Computed values

## LiCaAsO4 (Cmcm)
r2SCAN results
magnetization M: 0.00 μ_B/atom

## hexagonal Sn₁₁InMn₁₂Tm₂ (P-6m2)
r2SCAN results
remark: 4f moments left out; the magnetic order is undecided
magnetization M: 1.59 μ_B/atom

## orthorhombic Ni₃Sr₂Si₂ (Pmma)
r2SCAN results
magnetization M: 0.00 μ_B/atom

## hexagonal potassium antimonide (K₃Sb) (P6₃/mmc)
r2SCAN results
magnetization M: 0.00 μ_B/atom

## trigonal barium antimonate (BaSb₂O₆) (P-31m)
r2SCAN results
magnetization M: 0.00 μ_B/atom

## rhombohedral Mn₃WP₆O₂₄ (R3)
r²SCAN+U results
magnetization M: 0.09 μ_B/atom

## monoclinic AlFe₄Ge (C2/m)
r2SCAN results
magnetization M: 1.67 μ_B/atom

## orthorhombic NiMn₂NbAs₂ (Pmc2₁)
r2SCAN results
magnetization M: 0.00 μ_B/atom

## orthorhombic ZnSr₂S₃ (Pnma)
r²SCAN+rVV10 results
magnetization M: 0.00 μ_B/atom

## YMnGe (Pnma)
r2SCAN results
magnetization M: 0.00 μ_B/atom

## trigonal HfZnN₂ (P3m1)
r2SCAN results
magnetization M: 0.00 μ_B/atom

## Zr2RuAl3 (P63/mmc)
r2SCAN results
magnetization M: 0.09 μ_B/atom